{"compound": "wurtzite GaN", "system": "gallium-site cadmium complexed with gallium-site cadmium, charge -1, spin 1/2, about Cs symmetry, nucleus: Cd with 4 N at 2.15 to 2.19 Å, part of the defect, 2.19 Å from the atom with the most spin, the lower in isotropic coupling's size of 2 such", "method": "DD-PBE0 on HSE06 geometries", "remark": "the isotropic part lacks core polarization", "A_iso(¹¹¹Cd) [MHz]": 237, "¹¹¹Cd dipolar hyperfine constant A_dip (A∥ = A_iso + 2A_dip) [MHz]": -25.6}